Calculated properties

* amorphous InGaZnO4 of low density (5.53 g/cm³), O atom (bonded to 1 In, 1 Ga and 1 Zn at 1.85 to 2.17 Å), defect-free, quenched sample 1: r²SCAN (remark: such values missed their lab check; a learned potential made the glass) ¹⁷O quadrupolar coupling constant C_Q 3.82 MHz, quadrupole asymmetry parameter η 0.42